formula  symmetry  system  functional  remark  substitution energy [eV]
Mg1 Ni9 Y2  C2/m, #12  lanthanum on the yttrium site (La_Y), substituted fraction x = 1/6  HSE06 hybrid DFT  doubtful  -0.3
BeCd4Te5  Cm  Se substituting for Te (next to 1 Be), 1 in 15  r2SCAN meta-GGA  -  -0.4
Y8ZnAs3Te4  R-3m  Al substituting for As, 1 in 6  PET-OMat-S (machine-learned potential)  -  3.0
Rb1 Sb2 Se4  P-1, #2  sulfur on the selenium site (S_Se) (site 3 of 4), substituted fraction x = 1/24  r2SCAN+D3(BJ)-ATM  -  -0.2
molybdenum trioxide-II  P2_1/m, #11  tin on the molybdenum site (Sn_Mo), substituted fraction x = 1/8  r2SCAN+rVV10  -  5.8
germanium diselenide (GeSe2)  I-42d, #122  indium on the germanium site (In_Ge), substituted fraction x = 1/16  DFT (PBEsol)  -  0.3
Rh5 Ru4  I4/mmm, #139  iron on the rhodium site (Fe_Rh) (next to 8 Rh and 4 Ru), substituted fraction x = 1/15  SOGGA  doubtful: it includes the strain energy of another functional's geometry  0.4
Ga2 Mg1 Te4  I-4, #82  calcium on the magnesium site (Ca_Mg), substituted fraction x = 1/5  HSE06 hybrid DFT  -  -0.8